First-principles data

B1-phase Al0.67Sc0.33N with In occupying 8.33% of cation sites, stress-free, one quasi-random Al28Sc16In4N48 cell by r2SCAN+rVV10 -> effective CN of Al 5.8, mean interatomic distance from Al to its bonded neighbors 2.080 angstrom, effective CN of Sc 5.9, mean interatomic distance from Sc to its bonded neighbors 2.176 angstrom, effective CN of In 5.9, mean interatomic distance from In to its bonded neighbors 2.218 angstrom
planar-constrained hexagonal h-AlN with 4.17% of the cations replaced by Li and 4.17% by V, stress-free, one quasi-random Al44Li2V2N48 cell by r2SCAN+rVV10 -> effective CN of Al 4.6, mean interatomic distance from Al to its bonded neighbors 1.940 angstrom, effective CN of Li 4.7, mean interatomic distance from Li to its bonded neighbors 2.053 angstrom, effective CN of V 4.5, mean interatomic distance from V to its bonded neighbors 1.886 angstrom
rs-Al0.67Sc0.33N doped with 2.08 cation% Ca and 2.08 anion% O, stress-free, one quasi-random Al31Sc16CaN47O cell by r2SCAN+rVV10 -> effective CN of Al 5.8, mean interatomic distance from Al to its bonded neighbors 2.068 angstrom, effective CN of Sc 5.9, mean interatomic distance from Sc to its bonded neighbors 2.165 angstrom, effective CN of Ca 5.9, mean interatomic distance from Ca to its bonded neighbors 2.241 angstrom
gallium-doped wurtzite Al0.67Sc0.33N (8.33% of cation sites), (0001) film at 0% biaxial strain, one quasi-random Al28Sc16Ga4N48 cell by r2SCAN+rVV10 -> effective CN of Al 4.0, mean interatomic distance from Al to its bonded neighbors 1.907 angstrom, effective CN of Sc 4.0, mean interatomic distance from Sc to its bonded neighbors 2.074 angstrom, effective CN of Ga 4.0, mean interatomic distance from Ga to its bonded neighbors 1.959 angstrom
Al,Ga-codoped polar orthorhombic (Pca2_1) ZrO2 with Al on 6.25% and Ga on 6.25% of the cation sites and compensating vacancies on 3.12% of the O sites, stress-free, one quasi-random Zr28Al2Ga2O62 cell by r2SCAN+rVV10 (remark: the polar phase is strongly distorted) -> effective CN of Al 4.9, mean interatomic distance from Al to its bonded neighbors 1.885 angstrom, effective CN of Zr 6.3, mean interatomic distance from Zr to its bonded neighbors 2.127 angstrom, effective CN of Ga 5.3, mean interatomic distance from Ga to its bonded neighbors 1.963 angstrom
ZrO2, tetragonal, S.G. P42/nmc, cation sites 6.25% Al and 3.12% W, stress-free, one quasi-random Zr29Al2WO64 cell by r2SCAN+rVV10 (remark: the tetragonal cell is distorted, and is tetragonal only on average) -> effective CN of Al 4.0, mean interatomic distance from Al to its bonded neighbors 1.810 angstrom, effective CN of Zr 6.3, mean interatomic distance from Zr to its bonded neighbors 2.136 angstrom, effective CN of W 5.3, mean interatomic distance from W to its bonded neighbors 1.888 angstrom
indium-doped AlN, hexagonal BN-like polymorph with planarity enforced, 16.7% cation-site doping, clamped to the wurtzite phase's (0001) plane at +2% biaxial strain, one quasi-random Al40In8N48 cell by r2SCAN+rVV10 -> effective CN of Al 3.6, mean interatomic distance from Al to its bonded neighbors 1.866 angstrom, effective CN of In 4.3, mean interatomic distance from In to its bonded neighbors 2.091 angstrom, effective CN of N 3.5, mean interatomic distance from N to its bonded neighbors 1.887 angstrom
planar-constrained hexagonal h-AlN with 12.5% of the cations replaced by Zn and 4.17% by Mo, stress-free, one quasi-random Al40Zn6Mo2N48 cell by r2SCAN+rVV10 -> effective CN of Al 4.4, mean interatomic distance from Al to its bonded neighbors 1.939 angstrom, effective CN of Zn 4.5, mean interatomic distance from Zn to its bonded neighbors 2.057 angstrom, effective CN of Mo 4.2, mean interatomic distance from Mo to its bonded neighbors 1.915 angstrom
Ca/Ti co-substituted wurtzite AlN with cation-site fractions of 16.7% Ca and 16.7% Ti, stress-free, one quasi-random Al32Ca8Ti8N48 cell by r2SCAN+rVV10 -> effective CN of Al 3.9, mean interatomic distance from Al to its bonded neighbors 1.903 angstrom, effective CN of Ca 4.0, mean interatomic distance from Ca to its bonded neighbors 2.273 angstrom, effective CN of Ti 3.8, mean interatomic distance from Ti to its bonded neighbors 1.924 angstrom
zinc blende Al0.67Sc0.33N with Mg on 4.17% of the cation sites and O on 4.17% of the anion sites, stress-free, one quasi-random Al30Sc16Mg2N46O2 cell by r2SCAN+rVV10 -> effective CN of Al 4.0, mean interatomic distance from Al to its bonded neighbors 1.909 angstrom, effective CN of Sc 4.0, mean interatomic distance from Sc to its bonded neighbors 2.069 angstrom, effective CN of Mg 4.0, mean interatomic distance from Mg to its bonded neighbors 2.049 angstrom
Al,Ti-codoped polar orthorhombic (Pca2_1) Hf0.5Zr0.5O2 with Al on 12.5% and Ti on 6.25% of the cation sites and compensating vacancies on 3.12% of the O sites, stress-free, one quasi-random Hf13Zr13Al4Ti2O62 cell by r2SCAN+rVV10 (remark: a more distorted form of the stress-free polar phase is lower) -> effective CN of Al 4.9, mean interatomic distance from Al to its bonded neighbors 1.867 angstrom, effective CN of Hf 6.1, mean interatomic distance from Hf to its bonded neighbors 2.098 angstrom, effective CN of Zr 6.5, mean interatomic distance from Zr to its bonded neighbors 2.136 angstrom
rock salt AlN with Zn on 12.5% of the cation sites and compensating vacancies on 4.17% of the N sites, stress-free, one quasi-random Al42Zn6N46 cell by r2SCAN+rVV10 -> effective CN of Al 5.7, mean interatomic distance from Al to its bonded neighbors 2.016 angstrom, effective CN of Zn 5.3, mean interatomic distance from Zn to its bonded neighbors 2.099 angstrom, effective CN of N 5.8, mean interatomic distance from N to its bonded neighbors 2.024 angstrom
non-polar orthorhombic (Pbcn) HfO2 with Al on 6.25% of the cation sites and compensating vacancies on 1.56% of the O sites, with the dopants filling adjacent cation planes in turn, normal to the polar phase's c axis, stress-free, Hf30Al2O63 cell by r2SCAN+rVV10 -> effective CN of Al 4.8, mean interatomic distance from Al to its bonded neighbors 1.876 angstrom, effective CN of Hf 5.8, mean interatomic distance from Hf to its bonded neighbors 2.078 angstrom, effective CN of O 2.9, mean interatomic distance from O to its bonded neighbors 2.063 angstrom
wurtzite Al0.67Sc0.33N with substitutional Mg on 18.8% of cations, charge-compensated by N vacancies on 6.25% of the N sublattice, stress-free, one quasi-random Al23Sc16Mg9N45 cell by r2SCAN+rVV10 -> effective CN of Al 3.8, mean interatomic distance from Al to its bonded neighbors 1.895 angstrom, effective CN of Sc 4.1, mean interatomic distance from Sc to its bonded neighbors 2.097 angstrom, effective CN of Mg 3.4, mean interatomic distance from Mg to its bonded neighbors 2.059 angstrom
scandium-doped AlN, hexagonal BN-like polymorph with planarity enforced, 41.7% cation-site doping, clamped to the wurtzite phase's (0001) plane at -3% biaxial strain, one quasi-random Al28Sc20N48 cell by r2SCAN+rVV10 -> effective CN of Al 3.2, mean interatomic distance from Al to its bonded neighbors 1.801 angstrom, effective CN of Sc 4.0, mean interatomic distance from Sc to its bonded neighbors 1.998 angstrom, effective CN of N 3.2, mean interatomic distance from N to its bonded neighbors 1.860 angstrom
Hf0.5Zr0.5O2 + 6.25 at.% Al (cation basis), orthorhombic Pbca, antipolar, with 1.56% of O sites empty to balance the dopant charge, clamped to the polar phase's (111) plane at +3% biaxial strain, in its own lowest orientation, one quasi-random Hf15Zr15Al2O63 cell by r2SCAN+rVV10 -> effective CN of Al 4.7, mean interatomic distance from Al to its bonded neighbors 1.902 angstrom, effective CN of Hf 6.7, mean interatomic distance from Hf to its bonded neighbors 2.147 angstrom, effective CN of Zr 6.5, mean interatomic distance from Zr to its bonded neighbors 2.156 angstrom